We ran r2SCAN+rVV10 on the etch step *NH + HF(g) → F (on 1 Al) + *NH-H (HF splitting its H-F bond) on AlN(10-10):OH,H (one OH per top Al, one H per top N) (0.93 nm² surface cell) (remark: the surface is metastable, as it has a lower form) and found that its interatomic N-H distance in the activated complex (bond made by the reaction) is 1.15 Å, its fluorine-hydrogen distance in the transition-state geometry, for the bond that breaks is 1.31 Å and its minimum possible magnitude of the TS imaginary frequency is 190 1/cm.